{"formula": "ScAl3", "sg": "#221", "case": "boron atoms inserted at random interstitial positions, defect-to-lattice-site ratio 2.9:100", "xc": "GGA-PBEsol", "typical nearest-neighbor distance d(B–B) [Å]": 5.58, "typical separation of B from its nearest Sc neighbour [Å]": 2.21, "typical separation of B from its nearest Al neighbour [Å]": 2.08, "typical nearest-neighbor distance d(Sc–Sc) [Å]": 4.06, "typical separation of Sc from its nearest Al neighbour [Å]": 2.86, "typical nearest-neighbor distance d(Al–Al) [Å]": 2.86}